CaMgGe (space group F$\bar{4}$3m) by HSE06@PBE -> calculated band gap 1.14 eV
zinc-blende gallium nitride (space group F$\bar{4}$3m) by GW (G₀W₀@PBE) -> calculated band gap 2.43 eV; vs experimental value: band gap = 3.3 eV (zincblende, 0 K, direct)
HfZrTa$_{2}$Si$_{4}$ (space group Pmmm) by PBE (remark: doubtful: it includes the strain energy of another functional's geometry) -> E$_{form}$ -0.35 eV per atom
Mg$_{3}$Zn$_{4}$O$_{7}$ (space group Imm2), +0.75% shear strain between [010] and [100] by rigid-ion Morse (force field) -> energy relative to the unstrained structure 0.028 meV atom⁻¹, tangential stress 0.100 GPa